compound & symmetry & case & functional & remark & result \\
\hline
conversion of [MoO$_2$(C$_2$HO$_4$)$_2$(H$_2$O)] to [MoO$_2$(C$_2$HO$_4$)$_2$(C$_2$H$_2$O$_4$)] in water with uptake of C$_2$H$_2$O$_4$ and release of H$_2$O & - & ligand, in any protonation state: oxalate & PBE0-D3(BJ)/SMD//B3LYP-D4 with 12 explicit outer waters & not checked against measurements, and ωB97M-V/SMD's mean absolute error on binding constants is 2.5 log units & base-10 logarithm of the equilibrium constant at 25 °C -6.7 \\
beta-Ga2O3 & C2/m & Fe on Ga's site next to N on O's site, charge +1, spin 5/2, on the Ga site with 6 O at a mean 2.00 Å and the O site with 3 Ga at a mean 1.87 Å, about Cs symmetry, nucleus: O with 2 Ga at 1.83 to 1.95 Å and 1 Fe at 1.94 Å, 1.94 Å from the atom with the most spin, mean of 2 alike & PBEsol on HSE06 geometries & - & ¹⁷O Fermi contact term -13.5 MHz; axial component of the ¹⁷O hyperfine tensor, (A∥ − A$_{iso}$)/2 -1.65 MHz; C$_Q$(¹⁷O) 3.59 MHz; local spin population from Voronoi analysis 0.190 electrons \\
baddeleyite (ZrO$_2$) & - & complex of lanthanum at the zirconium position and silicon at the zirconium position, charge 0, spin 1/2, about C1 symmetry, nucleus: O with 1 O at 2.13 Å and 3 Zr at 2.19 to 2.27 Å, with the most spin & HSE06 & a lower, rearranged state exists & ¹⁷O Fermi contact term -64.1 MHz; axial component of the ¹⁷O hyperfine tensor, (A∥ − A$_{iso}$)/2 -111 MHz; C$_Q$(¹⁷O) -11.5 MHz; quadrupole asymmetry parameter 0.09; local spin population from Voronoi analysis 0.711 electrons; s contribution to the site's PAW-sphere spin magnetisation 0.013 electrons \\
amorphous Ga-Zn oxide (Ga:Zn = 5:1) & - & Zn atom (bonded to 4 O; to 3 O without the defect; 2.54 Å from the defect) at interstitial H (charge -1; as a hydroxyl; nearest metals Ga at 2.4 Å, Zn at 2.5 Å, Zn at 2.5 Å, Ga at 2.6 Å and Ga at 2.7 Å) & r²SCAN & not checked against measurements; a learned potential made the glass; metals trap two of the electrons; includes a lasting rearrangement of the glass; without the cell's charged background, about 0.2 eV higher per unit of positive charge; with the core hole its sign may differ & initial-state Zn 1s core-level shift (CLS) from the mean Zn binding energy in the defect-free film 0.39 eV; initial-state contribution to the Zn 1s binding energy shift, referenced to the same atom with no defect present 0.18 eV \\
a free-standing (-111) film of 6 cation layers cut from monoclinic (P21/c) Hf0.5Zr0.5O2 & - & Hf and Zr in alternate planes, with 2 H2O taken up on each face, doped with 1 La for Hf and 1 interstitial H per 44 Å² cell, dopants in the second cation layer at the face with the higher vacuum level before doping & r2SCAN+rVV10 & not checked against measurements & solution energy E$_{sol}$ referenced to h-La$_2$O$_3$, H$_2$O and m-HfO$_2$ 0.785 eV per La \\
Mg substituting for Al at the Σ3 (111)[1$\bar{1}$0] symmetric tilt grain boundary in CsCl-type RuAl & - & 1.62 solute atoms per nm² & PBEsol + Landauer transport & the same calculation in r2SCAN missed its lab check on pure metals' clean boundaries; may not be converged & ΔRA relative to the clean boundary -0.13 fΩ m²; specific resistance 1.37 fΩ m²; R̄ 65.5 %; Landauer G/A 0.4783 ×10¹⁵ S/m² \\
aminated m-HfO$_2$(001) (3.8 μ-NH$_2$ nm⁻², 3.8 μ-OH nm⁻²) & - & F atom (in C4F5; bonded to C; F-C 1.33 Å; one of 4 alike) of reacted hexafluorobutadiene (split into C4F5 (on O) and F (on Hf)), coverage 0.95 per nm² & HSE06 ΔSCF on r2SCAN+rVV10 geometries & its lab check passed, but had no case like this; the surface is metastable, as it has a lower form; other products may be lower & binding energy E$_b$ of the fluorine 1s level with respect to the vacuum level of the surface without adsorbates (calibrated to one measured line) 692.42 eV \\
the reaction Ru(EtCp)2* + O* → Ru(EtCp)* + cyclo[C(CH2CH3)(O)CHCHCHCH]* on Ru(0001) precovered with 7.5 O per nm² & - & 1.59 nm² cell & harmonic transition-state theory on RPBE//rev-vdW-DF2 & the path may rise further; only an estimate, as no saddle converged; may be too fast, as any rise to the separated fragments isn't counted & log₁₀(k$_1$/s⁻¹), forward step, per site with θ = 1 for each adsorbed reactant, T = 200 °C -7.0; log₁₀(k$_1$/s⁻¹), forward step, per site with θ = 1 for each adsorbed reactant, T = 300 °C -3.5; log₁₀(k$_1$/s⁻¹), forward step, per site with θ = 1 for each adsorbed reactant, T = 400 °C -1.1 \\
HfF$_4$(100) surface & - & ligand transfer F* + Al(CH3)3 → CH3* + AlF(CH3)2, which hands CH3 to a top Hf atom (originally bonded to 6 F; already with 1 CH3 in place of as many F), 1.52 nm² cell & RPBE//r2SCAN+rVV10 & r2SCAN+rVV10 missed its lab check on barriers; a higher saddle may lie on the way; a lower path may exist; the saddle may be that of another motion & reaction barrier with respect to the adsorbed reactant 0.40 eV; relative energy of the transition state, with the separated reactants as zero 0.54 eV; reverse activation barrier relative to the adsorbed products 0.46 eV \\
NH/TiN(111) (1 ML, bulk-continuation N sites) & - & Ga atom (in C2H6Ga; bonded to 2 C, and to 2 N of the surface) of the adsorbed product of the step N-H* + GaMe3 → N-GaMe2* + CH4, coverage 1.08 per nm² & r2SCAN on r2SCAN+rVV10 geometries & an idealized termination; the product may have lower forms & Ga Bader charge (ground state) 1.42 e \\
reaction Al(C2H5)2(Cp)* → Al(C2H5)(Cp)* + C2H5* on Al-terminated NiAl(100) & - & - & optB88-vdW//rev-vdW-DF2 & this method puts whole depositions too far uphill; an adsorbate's ring lies on the surface, and has nearly left its metal & reaction energy relative to isolated adsorbed species, without coadsorbate interactions -0.37 eV \\
BaF2(111) & - & reaction Ba* + 2 F* + HCOOH(g) → Ba vacancy + BaF(HCOO)(g) + HF(g) at a top Ba atom (originally bonded to 7 F), 1.48 nm² cell & RPBE//r2SCAN+rVV10 & r2SCAN+rVV10 missed its lab check on which materials etch & ΔE$_{overall}$ per atom removed 4.17 eV \\